[MACE-MPA-0 (machine-learned potential)] VRh [P4/mmm], (101) surface, 8.7 Å film: surface energy = 1.92 J/m²
[HSE06] Pd8Au2Te [No. 12], (110)-oriented surface, 3.9 Å thick layer: work function = 4.91 eV
[r2SCAN] Ba3Ti2MnO9 [No. 164], neutral Va_O (next to 2 Ti), supercell size: 45 atoms, reference: pure elements: formation energy = 3.61 eV
[SevenNet-0 (machine-learned potential)] Ba2Ir3O8 [No. 12], neutral Ir_i, supercell size: 26 atoms, reference: pure elements: formation energy = 3.45 eV
[WC] Pt4NiAu [P4/mmm], (101) surface, 10.7 Å film: work function = 5.05 eV
[r2SCAN] TiNb2Mo6 [No. 162]: density = 9.250 g/cm³, mean distance to the nearest neighbour = 2.727 Å, lattice constant a = 7.744 Å, lattice constant c = 2.798 Å, mean distance from Nb to its 8 nearest neighbours = 2.770 Å
[OFR2] ordered Sc1.5In0.5N [No. 194], P_N, 25% P-doped: density of states within about 0.4 eV of the Fermi level = 0.342 states/eV per atom
[WC] Sr2Pd2Ga [C2/c], (100) surface, 9.8 Å film: work function = 1.59 eV
[PBEsol] HfCoIn5 [No. 123], Cd_In (12-fold site), 1/20 substitution: density of states within about 0.4 eV of the Fermi level = 0.454 states/eV per atom
[HSE06] Sr2CuO2ClI [I4mm], (100) surface, 5.9 Å film: theoretical band gap = 0.00 eV
[r2SCAN] Ag2CdGeS4 [Pmn21], Br substituting for S (site 2 of 3), 1 in 16: substitution energy = 0.82 eV
[HSE06] Nb2V2CN3 [No. 156], (11-20)-oriented surface, 4.3 Å thick layer (remark: doubtful: it includes the strain energy of another functional's geometry): surface energy = 2.81 J/m²
[MGGAC] LiMgH3 [No. 148], Zn_Li, 1/8 substitution (remark: doubtful: the moment doesn't fit the electron count, so bands are partly filled on this k-mesh): net spin moment of the cell = 0.846 μB, largest spin moment on one atom = 0.227 μB
[HSE06] Ga2Al5As2Sb5 [No. 160], neutral As_Ga (next to 4 Sb), 42-atom supercell: theoretical widest gap near the Fermi level = 0.326 eV, theoretical gap between filled and empty levels = 0.326 eV, net spin moment of the cell = 0.000 μB, largest spin moment on one atom = 0.000 μB
[PET-MAD-S 1.6 (machine-learned potential)] CsRbInBr5 [Pmmm] (remark: doubtful: the cell and its end members may not have kept one structure): energy of mixing from Cs2InBr5 and Rb2InBr5 in the P4/mmm structure = 0.061 meV/atom
[HSE06] Zr2Ni2Sn [No. 136], (100)-oriented surface, 7.0 Å thick layer (remark: doubtful: it includes the strain energy of another functional's geometry): surface energy = 2.00 J/m²
[r2SCAN] TiSi [No. 65], (010)-oriented surface, 8.3 Å thick layer: theoretical band gap = 0.00 eV [experiment: bulk TiSi (Pnma): band gap 0 eV (metallic, no gap)]
[PET-MAD-S 1.6 (machine-learned potential)] LaPtPdAl2 [P4/nmm]: elastic constant C44 = 24.93 GPa, Poisson's ratio (Hill average) = 0.410, longitudinal speed of sound in a polycrystal = 3.834 km/s, transverse speed of sound in a polycrystal = 1.498 km/s, elastic Debye temperature = 187.3 K
[PBEsol] TiFe2Co5 [No. 139]: bulk modulus = 221 GPa
[PBEsol] LiHg2InS4 [No. 31]: volume = 23.8 Å³ per atom
[PBEsol] ordered Sn0.6Si0.1Ge0.3 [No. 44]: formation energy = 0.06 eV per atom
[HSE06] Ni3Ga7 [Im-3m], Pt substituting for Ni, 1 in 12: substitution energy = -0.85 eV
[HSE06] Li8PtO6 [No. 148], N_O, 16.7% N-doped: lattice constant a = 5.432 Å, lattice constant c = 14.93 Å, mean distance from the doped site to its 7 nearest neighbours = 2.087 Å, change in volume per atom = 2.266 %
[HSE06+D3] SnPtO4 [No. 12], 2D sheet, N = 2 layers: mean distance to the nearest neighbour = 2.026 Å, height between the outermost atoms = 6.304 Å, mean spacing of the layers = 4.373 Å